Relaxed structures from a DFT study of these cases:
- N on O's site with added H near the interface of amorphous Al2O3 on amorphous In3GaZn2O8
- N on O's site near the interface of amorphous Al2O3 on amorphous In3GaZn2O8

They can include metastable forms and reference structures, such as a clean host or a free molecule. Learned potentials proposed many of the starting structures, and made any amorphous part.

A periodic cell (Al52Ga10HIn30NO157Zn20, charge +3, net moment 1 μB), relaxed in r2SCAN:
271
Lattice="11 0 0 0 11 0 0 0 26.1985" pbc="T T T"
O 0.296 10.061 0.236
O 7.541 9.477 0.287
In 8.244 3.462 0.478
In 2.583 3.788 0.659
O 5.583 7.191 0.676
Zn 6.856 0.211 0.817
Zn 3.543 0.383 0.753
O 9.255 5.113 1.101
Ga 5.773 5.301 1.06
In 3.495 7.488 1.087
In 9.394 9.11 1.12
O 6.003 3.176 1.194
O 1.334 7.728 1.159
O 3.891 5.253 1.422
In 0.106 6.028 1.399
Zn 0.075 2.463 1.633
O 3.287 9.708 1.739
O 9.22 2.233 1.838
O 3.326 2.059 1.924
Zn 1.351 9.704 1.943
O 1.086 4.007 2.29
O 9.484 7.47 2.431
O 5.889 0.119 2.514
O 0.885 0.829 2.608
O 8.917 10.484 2.718
O 6.568 5.64 2.809
Zn 8.509 5.7 2.779
In 5.37 2.139 2.864
O 4.005 7.314 3.168
Zn 4.184 5.25 3.394
Ga 2.376 1.566 3.472
In 4.394 9.54 3.519
Ga 10.405 0.119 3.585
O 0.293 9.435 3.623
Zn 8.998 2.674 3.683
O 0.625 6.517 3.665
O 7.229 1.974 3.997
O 9.577 4.479 4.148
Ga 10.24 7.742 4.127
O 4.739 3.592 4.239
O 3.625 0.447 4.295
Zn 2.389 7.193 4.285
O 6.208 8.985 4.313
In 7.372 10.728 4.259
In 0.744 4.472 4.356
In 6.459 6.933 4.565
O 10.139 1.439 4.829
O 1.827 2.617 4.907
O 2.68 5.366 4.861
O 8.572 7.113 5.039
O 3.087 8.784 5.242
Zn 1.298 9.469 5.293
In 6.539 2.771 5.77
O 6.911 4.884 5.76
O 8.858 10.182 5.804
O 10.918 8.09 5.883
Zn 4.412 0.505 6.046
In 3.388 3.876 6.002
O 6.43 0.521 6.1
In 8.991 5.002 6.11
O 5.332 7.004 6.35
Zn 1.351 1.615 6.569
O 4.656 2.384 6.641
O 0.197 4.743 6.638
O 1.015 10.707 6.704
In 9.513 0.899 6.814
O 8.444 2.872 6.878
In 8.868 8.396 6.918
Zn 0.435 6.63 7.045
In 4.055 8.362 7.154
Zn 5.935 5.478 7.333
O 2.259 3.036 7.629
O 9.364 6.417 7.636
O 4.319 10.418 7.673
O 1.935 7.784 7.779
Ga 0.957 9.426 8.038
O 0.017 1.733 8.12
O 4.261 4.809 8.129
In 6.523 10.863 8.129
O 7.188 8.833 8.177
In 0.49 3.746 8.603
O 10.268 8.939 8.564
O 8.504 0.604 8.724
In 4.1 2.671 8.663
In 7.916 2.813 8.937
O 6.02 1.848 8.972
O 6.918 4.783 8.952
Zn 8.588 5.729 9.252
O 4.312 8.228 9.408
Zn 1.059 0.899 9.648
Zn 2.433 7.413 9.645
O 1.69 10.02 9.606
O 9.634 4.057 9.7
In 3.788 10.334 9.872
O 2.977 1.373 9.966
In 5.015 5.246 10.063
Ga 10.238 8.112 10.228
In 6.699 8.429 10.167
O 5.938 10.471 10.248
O 8.592 7.25 10.424
O 1.471 3.889 10.535
O 0.662 6.988 10.493
O 4.535 3.352 10.737
In 9.111 0.298 10.778
Zn 5.971 1.777 10.969
O 7.97 2.079 11.025
O 3.283 6.27 11.002
O 10.853 1.448 11.088
O 6.134 6.549 11.183
Ga 2.85 2.808 11.359
O 9.857 9.475 11.397
In 9.537 3.301 11.718
In 1.463 5.551 11.85
In 4.5 7.698 12.008
O 3.619 9.672 12
Zn 8.018 6.482 12.167
O 6.286 8.781 12.426
O 5.307 1.34 12.691
N 2.185 1.705 12.782
O 8.384 4.704 12.775
Zn 5.477 10.48 12.8
O 2.899 4.321 12.947
Ga 0.338 1.117 13.005
O 9.59 0.305 13.133
Ga 9.826 9.3 13.326
O 10.663 2.856 13.45
O 8.661 7.77 13.454
In 2.237 9.48 13.471
H 2.716 3.544 13.585
O 0.301 5.578 13.627
O 0.491 8.327 13.563
O 3.736 7.226 13.833
Zn 4.296 5.258 13.93
O 2.537 2.117 13.984
O 5.803 4.061 14.01
Ga 5.844 2.211 14.185
Al 7.636 4.252 14.353
O 0.976 10.891 14.39
O 7.693 2.421 14.484
In 7.043 8.461 14.506
Al 10.773 4.176 14.583
Al 0.519 6.976 14.712
O 6.255 10.363 14.658
O 9.235 9.758 15.093
In 9.011 0.906 15.171
O 9.25 4.427 15.446
O 7.21 5.726 15.404
O 2.904 9.301 15.455
O 1.905 6.726 15.73
Al 3.587 7.581 15.711
O 5.244 1.583 15.869
O 4.056 5.708 15.89
O 10.21 7.114 15.886
O 5.595 7.67 15.918
O 0.8 4.208 16.016
Al 1.637 10.454 16.038
Al 6.04 0.025 16.254
Al 8.732 6.179 16.277
O 2.991 3.378 16.389
Al 2.401 5.089 16.416
Al 5.715 5.814 16.447
Al 9.759 8.782 16.449
O 10.377 2.116 16.451
Al 1.321 2.563 16.638
O 7.715 0.314 16.798
O 1.975 0.97 16.799
O 8.136 8.013 16.767
O 0.29 9.608 16.901
Al 4.509 2.782 16.976
Al 9.458 3.502 17.2
O 5.662 4.123 17.238
O 5.434 9.781 17.36
Al 6.491 8.217 17.494
O 8.747 5.148 17.747
O 3.678 7.711 17.714
O 7.889 2.812 17.808
O 6.449 6.365 18.032
Al 7.112 4.385 18.222
O 2.232 5.294 18.194
O 2.585 10.183 18.24
Al 7.796 1.149 18.346
Al 4.045 9.312 18.338
O 4.149 1.897 18.442
O 1.368 2.608 18.555
Al 0.836 9.595 18.631
Al 2.489 1.006 18.675
Al 2.584 6.891 18.844
O 10.187 3.486 18.965
O 1.234 7.952 19.119
O 6.379 0.558 19.188
Al 1.062 4.354 19.203
O 6.751 8.539 19.237
O 10.093 9.102 19.199
O 9.27 0.865 19.293
O 0.771 0.241 19.439
Al 10.815 1.84 19.422
O 10.98 5.729 19.475
Al 7.122 6.817 19.728
Al 9.332 5.032 19.845
O 7.394 4.694 19.938
Al 10.58 7.441 19.894
Al 4.981 1.515 20.004
O 8.842 6.81 19.987
O 4.458 9.318 20.126
Al 9.402 10.34 20.228
Al 6.3 9.977 20.311
O 3.217 0.88 20.434
O 3.373 6.703 20.419
O 1.858 4.243 20.85
O 5.859 6.387 20.905
O 5.815 2.811 20.99
O 0.422 1.939 21.136
O 7.908 10.217 21.062
Al 4.744 7.755 21.257
Al 0.938 0.212 21.386
O 5.461 0.344 21.393
Al 6.061 4.624 21.364
O 2.004 9.784 21.494
Al 3.715 10.458 21.481
O 9.751 4.62 21.552
Al 2.899 5.494 21.612
O 0.033 7.465 21.608
O 10.381 10.434 21.663
O 6.097 8.787 21.945
Al 1.325 3.066 22.083
O 4.302 4.592 22.233
Al 6.444 1.654 22.327
Al 1.604 8.147 22.366
Al 10.995 5.759 22.462
O 3.546 8.189 22.552
O 8.11 2.283 22.688
O 1.776 6.278 22.712
Al 7.486 9.572 22.657
Al 8.76 4.092 22.949
O 7.114 4.841 22.856
O 2.715 2.429 23.026
O 0.961 0.451 23.339
O 0.539 4.025 23.286
O 3.893 10.867 23.303
Al 10.407 10.031 23.373
O 6.937 0.077 23.548
Al 4.097 3.409 23.544
O 8.933 8.921 23.454
O 5.532 2.377 23.713
O 9.732 5.886 23.724
O 0.686 8.826 23.849
Al 2.577 0.852 23.858
O 4.944 6.405 24.165
Al 4.089 7.885 24.198
Al 8.525 1.547 24.274
Al 6.51 5.754 24.268
Al 9.203 7.394 24.403
Al 5.336 10.786 24.35
O 9.798 0.329 24.545
O 9.282 3.357 24.603
O 7.509 7.127 24.842
O 5.335 9.079 24.816
Al 0.023 3.83 24.947
O 3.987 3.388 25.331
O 2.763 8.048 25.335
Al 0.452 0.599 25.383
O 2.265 0.597 25.534
Al 5.661 2.577 25.619
O 6.59 4.609 25.626
Al 0.967 8.404 25.614
O 7.436 1.764 25.683
O 5.144 0.746 25.848
O 10.222 7.745 25.808
Al 6.517 8.221 25.832
O 0.374 2.317 25.872
O 0.988 4.929 25.95

A periodic cell (Al52Ga10HIn30NO157Zn20, charge +4), relaxed in r2SCAN:
271
Lattice="11 0 0 0 11 0 0 0 26.1985" pbc="T T T"
O 0.276 10.054 0.243
O 7.533 9.476 0.287
In 8.237 3.457 0.477
Zn 3.525 0.389 0.744
In 2.583 3.798 0.662
O 5.576 7.192 0.672
Zn 6.84 0.208 0.809
O 9.247 5.109 1.101
Ga 5.772 5.306 1.055
In 3.49 7.491 1.087
In 9.383 9.104 1.121
O 6.003 3.18 1.193
O 1.328 7.725 1.158
O 3.893 5.257 1.43
In 0.096 6.03 1.387
Zn 0.074 2.472 1.633
O 3.281 9.714 1.738
O 9.22 2.232 1.841
O 3.327 2.061 1.928
Zn 1.346 9.695 1.941
O 1.085 4.017 2.288
O 9.489 7.466 2.437
O 5.888 0.118 2.519
O 0.887 0.836 2.606
O 8.918 10.478 2.725
O 6.563 5.649 2.816
Zn 8.506 5.702 2.776
In 5.375 2.14 2.859
O 4.014 7.326 3.17
Zn 4.21 5.258 3.399
Ga 2.377 1.563 3.473
In 4.401 9.55 3.51
Ga 10.407 0.127 3.576
O 0.296 9.442 3.628
Zn 9.004 2.682 3.683
O 0.636 6.529 3.682
O 7.236 1.972 3.997
Ga 10.252 7.753 4.13
O 4.757 3.589 4.247
O 9.586 4.486 4.152
O 3.619 0.445 4.311
In 0.755 4.482 4.348
Zn 2.402 7.198 4.285
O 6.206 9 4.332
In 7.379 10.735 4.259
In 6.471 6.951 4.566
O 10.15 1.444 4.828
O 1.834 2.621 4.914
O 2.698 5.369 4.865
O 8.585 7.126 5.051
O 3.095 8.79 5.25
Zn 1.312 9.49 5.287
In 6.549 2.781 5.763
O 6.924 4.892 5.761
O 8.857 10.193 5.818
O 10.934 8.112 5.897
In 3.394 3.861 5.987
Zn 4.425 0.509 6.05
O 6.437 0.532 6.111
In 9.003 5.023 6.105
O 5.361 7.022 6.368
Zn 1.364 1.622 6.573
O 0.22 4.752 6.639
O 4.669 2.389 6.657
O 1.025 10.721 6.709
In 9.53 0.91 6.808
O 8.462 2.882 6.879
In 8.89 8.408 6.922
Zn 0.464 6.639 7.024
In 4.07 8.374 7.145
Zn 5.947 5.48 7.327
O 9.397 6.43 7.641
O 2.279 3.038 7.655
O 4.337 10.422 7.695
O 1.963 7.792 7.789
Ga 0.98 9.433 8.037
O 0.029 1.744 8.143
O 4.282 4.819 8.15
In 6.547 10.867 8.127
O 7.219 8.843 8.2
In 0.501 3.766 8.584
O 10.286 8.977 8.58
O 8.523 0.618 8.725
In 4.129 2.687 8.673
In 7.947 2.83 8.933
O 6.043 1.867 8.989
O 6.951 4.794 8.951
Zn 8.616 5.745 9.248
O 4.346 8.226 9.461
Zn 1.088 0.91 9.634
Zn 2.474 7.405 9.638
O 1.728 10.046 9.594
O 9.67 4.072 9.704
In 3.816 10.341 9.883
O 2.99 1.412 10.034
In 5.065 5.268 10.054
Ga 10.246 8.145 10.232
In 6.734 8.439 10.184
O 5.964 10.487 10.257
O 8.621 7.253 10.441
O 0.69 7.051 10.503
O 1.43 3.924 10.588
In 9.14 0.304 10.759
O 4.557 3.397 10.771
Zn 6.025 1.758 10.956
O 8.034 2.094 11.024
O 3.291 6.249 11.021
O 10.92 1.407 11.144
O 6.167 6.543 11.209
Ga 2.858 2.917 11.322
O 9.857 9.49 11.424
In 9.619 3.3 11.711
In 1.428 5.636 11.859
In 4.517 7.708 11.979
O 3.629 9.698 12.02
Zn 8.046 6.462 12.173
O 6.301 8.771 12.432
O 5.393 1.325 12.671
N 2.287 1.723 12.807
O 8.454 4.684 12.788
Zn 5.507 10.468 12.808
Ga 0.317 1.056 13.035
O 2.833 4.335 12.996
O 9.572 0.316 13.174
Ga 9.811 9.287 13.348
O 10.832 2.867 13.438
O 8.663 7.751 13.473
In 2.272 9.326 13.49
O 0.468 8.298 13.588
H 2.394 3.871 13.719
O 0.296 5.579 13.651
O 3.007 1.623 13.763
O 3.688 7.251 13.806
Zn 4.321 5.274 13.92
O 5.81 4.063 13.963
Ga 5.866 2.211 14.174
Al 7.643 4.254 14.345
O 1.051 10.867 14.329
O 7.702 2.429 14.496
In 7.045 8.444 14.524
Al 10.745 4.179 14.596
O 6.266 10.352 14.666
Al 0.49 6.967 14.757
O 9.237 9.744 15.114
In 8.973 0.883 15.202
O 7.196 5.724 15.392
O 9.232 4.418 15.453
O 2.918 9.287 15.474
O 1.899 6.722 15.742
Al 3.586 7.574 15.735
O 5.236 1.577 15.845
O 4.046 5.697 15.863
O 10.194 7.105 15.935
O 5.571 7.656 15.911
O 0.785 4.212 16.018
Al 1.654 10.446 16.028
Al 6.02 0.015 16.258
O 2.967 3.354 16.291
Al 8.703 6.181 16.294
Al 2.392 5.082 16.413
Al 5.703 5.804 16.444
O 10.354 2.121 16.452
Al 9.744 8.781 16.494
Al 1.265 2.569 16.676
O 7.693 0.301 16.812
O 1.95 0.985 16.756
O 8.102 8.011 16.758
Al 4.483 2.773 16.947
O 0.295 9.611 16.875
Al 9.42 3.494 17.215
O 5.636 4.114 17.221
O 5.41 9.767 17.352
Al 6.461 8.207 17.498
O 8.713 5.135 17.747
O 3.671 7.697 17.718
O 7.854 2.801 17.815
O 6.426 6.353 18.027
Al 7.076 4.375 18.23
O 2.24 5.27 18.19
O 2.574 10.191 18.198
Al 4.026 9.306 18.34
Al 7.768 1.141 18.361
O 4.122 1.905 18.421
O 1.355 2.609 18.55
Al 0.829 9.594 18.609
Al 2.474 1.003 18.67
Al 2.571 6.877 18.846
O 10.164 3.474 18.962
O 1.223 7.95 19.095
O 10.07 9.093 19.144
O 6.343 0.547 19.177
Al 1.05 4.351 19.209
O 6.728 8.529 19.235
O 9.251 0.852 19.288
O 0.76 0.239 19.416
Al 10.788 1.83 19.428
O 10.963 5.724 19.441
Al 7.104 6.808 19.732
Al 9.314 5.029 19.841
O 7.375 4.697 19.938
Al 10.569 7.434 19.873
Al 4.958 1.514 19.997
O 8.83 6.809 19.972
O 4.435 9.312 20.121
Al 9.383 10.317 20.209
Al 6.277 9.967 20.314
O 3.205 0.873 20.415
O 3.35 6.696 20.422
O 1.836 4.24 20.851
O 5.837 6.382 20.903
O 5.799 2.808 20.979
O 7.891 10.208 21.049
O 0.409 1.93 21.126
Al 4.726 7.749 21.26
Al 0.924 0.201 21.379
O 5.442 0.342 21.387
Al 6.039 4.62 21.37
O 9.741 4.62 21.542
O 1.992 9.775 21.474
Al 3.701 10.455 21.479
Al 2.882 5.488 21.621
O 0.029 7.456 21.584
O 10.37 10.409 21.636
O 6.081 8.787 21.936
Al 1.305 3.058 22.085
O 4.284 4.584 22.234
Al 6.431 1.651 22.324
Al 1.592 8.143 22.359
Al 10.982 5.757 22.459
O 3.53 8.189 22.55
O 8.098 2.285 22.682
O 1.759 6.276 22.717
Al 7.471 9.57 22.652
Al 8.75 4.099 22.947
O 7.1 4.841 22.852
O 2.696 2.423 23.026
O 0.945 0.44 23.308
O 0.52 4.021 23.283
O 3.875 10.865 23.298
O 8.923 8.923 23.446
Al 10.398 10.033 23.36
O 6.921 0.076 23.537
Al 4.08 3.401 23.546
O 5.518 2.373 23.708
O 9.712 5.887 23.711
O 0.672 8.822 23.841
Al 2.552 0.842 23.851
O 4.933 6.408 24.156
Al 4.077 7.887 24.197
Al 8.518 1.552 24.268
Al 6.498 5.756 24.265
Al 5.321 10.79 24.345
Al 9.191 7.395 24.398
O 9.791 0.33 24.535
O 9.271 3.358 24.6
O 7.498 7.129 24.837
O 5.324 9.082 24.811
Al 0.014 3.822 24.947
O 3.977 3.386 25.333
O 2.753 8.05 25.335
Al 0.427 0.592 25.4
O 2.239 0.583 25.526
Al 5.654 2.579 25.615
O 6.58 4.609 25.621
Al 0.956 8.4 25.608
O 7.426 1.762 25.678
O 5.131 0.748 25.846
O 10.213 7.737 25.805
Al 6.508 8.224 25.826
O 0.356 2.312 25.874
O 0.981 4.923 25.946

A periodic cell (Al52Ga10HIn30NO157Zn20, charge +1, net moment 1 μB), relaxed in r2SCAN:
271
Lattice="11 0 0 0 11 0 0 0 26.1985" pbc="T T T"
O 0.328 10.071 0.207
O 7.536 9.472 0.25
In 8.247 3.508 0.382
In 2.56 3.734 0.646
O 5.544 7.16 0.631
Zn 6.918 0.233 0.794
Zn 3.591 0.335 0.763
O 9.249 5.161 0.999
Ga 5.734 5.267 1.039
O 5.976 3.186 1.147
In 3.468 7.446 1.096
In 9.397 9.107 1.07
O 1.318 7.737 1.159
O 3.86 5.205 1.428
In 0.1 6.031 1.401
Zn 0.05 2.409 1.62
O 9.181 2.227 1.702
O 3.279 9.669 1.73
O 3.302 2.02 1.928
Zn 1.343 9.721 1.946
O 1.058 3.951 2.276
O 5.85 0.101 2.432
O 9.463 7.48 2.394
O 0.874 0.784 2.572
O 8.867 10.507 2.576
O 6.556 5.61 2.736
Zn 8.49 5.704 2.7
In 5.343 2.115 2.785
O 3.956 7.251 3.16
Zn 4.121 5.165 3.425
Ga 10.335 0.09 3.509
Ga 2.349 1.526 3.486
Zn 8.877 2.725 3.518
In 4.308 9.451 3.545
O 0.586 6.494 3.612
O 0.255 9.432 3.629
O 7.174 1.954 3.938
O 9.467 4.493 4.014
Ga 10.222 7.731 4.098
In 7.283 10.692 4.13
O 4.712 3.501 4.222
O 6.173 8.916 4.203
O 3.529 0.333 4.3
In 0.669 4.416 4.312
Zn 2.328 7.099 4.264
In 6.452 6.873 4.509
O 10.064 1.513 4.597
O 2.667 5.269 4.843
O 1.797 2.558 4.923
O 8.574 7.128 4.994
O 2.951 8.694 5.205
Zn 1.206 9.505 5.351
In 6.329 2.872 5.613
O 6.899 4.975 5.637
O 8.866 10.18 5.566
O 10.877 8.102 5.901
O 6.337 0.46 5.97
Zn 4.317 0.462 6.054
In 8.987 4.97 6.058
In 3.16 3.846 6.202
O 5.2 6.888 6.193
O 0.14 4.815 6.316
In 9.195 1.065 6.462
Zn 1.206 1.587 6.566
O 4.555 2.334 6.64
O 8.127 2.942 6.763
In 8.898 8.396 6.788
O 1.194 10.655 6.859
Zn 0.399 6.552 7.03
In 3.915 8.178 7.042
Zn 5.92 5.471 7.269
O 10.627 2.063 7.5
O 4.328 10.206 7.616
O 9.386 6.42 7.655
O 2.198 2.756 7.84
O 1.801 7.736 7.862
O 4.192 4.728 7.987
O 7.221 8.724 7.957
In 6.477 10.724 7.95
Ga 0.949 9.452 8.186
O 8.389 0.549 8.361
In 4.119 2.57 8.714
O 10.202 9.191 8.813
In 7.798 2.777 8.866
O 6.836 4.838 8.893
O 6.01 1.668 8.997
In 0.396 3.062 9.109
O 4.526 7.813 9.118
Zn 8.666 5.574 9.246
O 9.431 3.827 9.766
Zn 2.141 7.415 9.772
O 1.867 9.604 9.806
In 4.012 9.8 9.799
In 4.732 5.338 9.949
In 6.627 8.072 9.85
O 3.508 0.859 9.98
In 9.438 0.079 10.079
O 6.099 10.131 10.162
O 0.076 1.269 10.252
O 1.676 4.022 10.412
O 8.497 7.173 10.423
Ga 10.094 8.098 10.358
O 4.437 3.379 10.648
O 0.435 6.942 10.647
Zn 1.621 0.304 10.745
H 3.841 1.097 10.861
Zn 6.229 1.125 10.891
O 8.112 1.577 10.877
O 3.132 6.414 11.041
O 5.999 6.469 11.162
O 9.863 9.55 11.534
Ga 2.863 3.169 11.605
In 9.18 2.97 11.947
In 1.259 5.504 11.966
O 3.72 9.505 11.989
N 2.074 1.518 12.172
Zn 7.831 6.408 12.186
In 4.486 7.4 12.345
O 10.821 3.986 12.509
O 5.322 1.169 12.588
O 7.948 4.562 12.662
O 6.209 8.52 12.747
O 2.863 4.419 12.91
Zn 5.433 10.272 12.89
O 10.025 1.395 13.316
Ga 9.898 9.002 13.317
O 8.695 7.592 13.503
Ga 0.845 1.49 13.594
In 2.442 9.399 13.648
O 0.588 8.395 13.773
O 3.374 7.497 14.027
Ga 5.868 2.005 14.14
O 0.735 5.725 14.075
O 5.633 3.853 14.221
Al 10.911 4.213 14.243
Al 7.46 4.201 14.318
O 7.68 2.39 14.391
Zn 3.838 4.504 14.462
O 1.405 10.992 14.513
In 7.131 8.519 14.621
O 6.317 10.476 14.676
O 0.94 2.896 14.773
O 9.384 9.943 14.844
Al 0.678 7.134 15.03
In 9.133 1.095 15.226
O 9.404 4.433 15.163
O 7.245 5.702 15.372
O 3.06 9.39 15.709
O 5.219 1.587 15.889
O 10.142 7.281 15.926
Al 3.623 7.649 15.885
O 4.03 5.799 15.96
Al 8.928 5.972 16.006
O 5.599 7.704 15.957
O 1.895 6.91 16.244
Al 1.833 10.55 16.246
Al 6.115 0.087 16.299
O 3.003 3.557 16.285
Al 5.746 5.886 16.437
Al 9.726 9 16.357
Al 1.217 2.659 16.544
O 8.034 8.519 16.648
O 10.379 2.067 16.709
Al 2.344 5.215 16.719
O 7.801 0.423 16.785
O 2.068 1.16 16.86
Al 4.531 2.88 16.944
O 0.284 9.753 16.907
O 0.625 4.354 17.015
O 5.722 4.195 17.224
Al 9.75 3.615 17.358
O 5.463 9.878 17.402
Al 6.496 8.31 17.512
O 8.857 5.2 17.593
O 8.019 2.908 17.807
O 3.833 7.779 17.878
O 6.587 6.442 17.985
Al 7.236 4.466 18.141
O 2.573 10.281 18.205
Al 7.893 1.255 18.343
O 4.195 2.046 18.439
Al 4.063 9.432 18.367
O 2.518 5.329 18.466
Al 2.527 1.154 18.703
Al 0.816 9.656 18.656
O 1.41 2.607 18.757
Al 2.676 6.993 18.96
Al 1.072 4.405 19.097
O 6.448 0.643 19.166
O 10.185 3.529 19.164
O 1.299 8.041 19.16
O 10.116 9.133 19.236
O 6.787 8.588 19.261
O 9.304 0.915 19.358
O 0.012 5.798 19.444
O 0.77 0.244 19.538
Al 10.861 1.883 19.513
Al 7.179 6.857 19.709
O 7.464 4.777 19.885
Al 9.402 5.08 19.938
Al 10.631 7.482 19.906
Al 5.05 1.592 19.965
O 8.89 6.855 20.04
O 4.497 9.408 20.15
Al 6.346 10.043 20.302
Al 9.444 10.384 20.255
O 3.322 0.931 20.395
O 3.393 6.824 20.557
O 1.805 4.339 20.896
O 5.895 6.441 20.883
O 5.877 2.883 20.961
O 7.942 10.251 21.074
O 0.415 1.937 21.252
Al 6.101 4.683 21.324
Al 4.787 7.813 21.307
O 5.536 0.417 21.387
Al 0.925 0.224 21.452
O 2.052 9.861 21.542
Al 3.761 10.536 21.482
O 9.805 4.667 21.619
Al 2.906 5.529 21.644
O 0.116 7.473 21.62
O 10.387 10.426 21.724
O 6.127 8.836 21.978
Al 1.338 3.122 22.088
O 4.326 4.611 22.209
Al 6.472 1.729 22.293
Al 1.669 8.185 22.388
Al 0.071 5.786 22.517
O 3.585 8.292 22.596
O 8.138 2.306 22.68
Al 7.526 9.6 22.66
O 7.15 4.874 22.829
O 1.844 6.329 22.802
O 2.731 2.437 23.002
Al 8.79 4.107 22.966
O 0.602 4.068 23.331
O 3.949 10.938 23.295
O 0.981 0.448 23.425
Al 10.417 10.013 23.422
Al 4.107 3.428 23.515
O 8.945 8.913 23.47
O 7.003 0.102 23.576
O 5.554 2.414 23.684
O 9.782 5.901 23.766
Al 2.616 0.882 23.879
O 0.715 8.832 23.861
O 4.96 6.436 24.103
Al 8.493 1.489 24.245
Al 6.513 5.767 24.238
Al 4.098 7.907 24.218
Al 5.378 10.802 24.346
Al 9.204 7.39 24.418
O 9.797 0.324 24.564
O 9.309 3.366 24.593
O 7.511 7.121 24.848
O 5.339 9.1 24.826
Al 0.038 3.857 24.964
O 3.977 3.392 25.301
Al 0.495 0.612 25.355
O 2.773 8.042 25.351
O 2.316 0.624 25.556
O 7.428 1.782 25.649
Al 5.657 2.588 25.587
O 6.564 4.604 25.576
Al 0.984 8.414 25.62
O 5.158 0.764 25.828
O 10.232 7.767 25.797
Al 6.505 8.213 25.832
O 0.426 2.335 25.859
O 1.004 4.95 25.969
